First-principles data

hexagonal Si₃TiY (space group P6₃/mmc) was studied in r2SCAN, where its mean Bader basin volume V_Bader of Y equals 15.3 Å³, its mean Bader basin volume V_Bader of Ti equals 10.7 Å³ and its mean Bader basin volume V_Bader of Si equals 21.4 Å³. monoclinic AgS₄Y₅ (space group C2/m) was studied in r2SCAN, where its Im ε_inter at ħω = 0.5 eV equals 45, its Im ε_inter at ħω = 0.75 eV equals 32, its Im ε_inter at ħω = 1 eV equals 35, its Im ε_inter at ħω = 1.25 eV equals 24, its Im ε_inter at ħω = 1.5 eV equals 18 and its Im ε_inter at ħω = 2 eV equals 9.6. Within r2SCAN, orthorhombic PtRu₆V₅ (space group Immm) is found to have a mean Bader basin volume V_Bader of V of 9.2 Å³, a mean Bader basin volume V_Bader of Ru of 16.6 Å³ and a mean Bader basin volume V_Bader of Pt of 17.6 Å³. orthorhombic InMn₂Pd₃ (space group Cmmm) was studied in r2SCAN, where its relative change in magnetic moment per unit volumetric strain, (dM/M)/(dV/V) equals 0.36 and its bulk modulus under hydrostatic loading equals 136 GPa.